Calculated properties

uncovered cubic TaN(100) in a distorted form, HfCl4 adsorbed on a full inhibitor layer of (dimethylamino)trimethylsilane (bound by SiMe3(NMe2) → SiC5H14N* + ½ H2; 1.9 per nm²), less one molecule per cell,, supercell area of 1.54 nm²
functional: r2SCAN+rVV10
remark: its electronic state is in doubt; the ideal slab's distortion is peculiar to this cell
d_min(Cl_molecule–Ta_surface): 2.64 Å
d_min(Hf_molecule–N_surface): 1.99 Å
z(Hf, precursor) − z(top heavy atom, undisturbed layer): -2.2 Å
Q_Bader(adsorbate): -0.42 e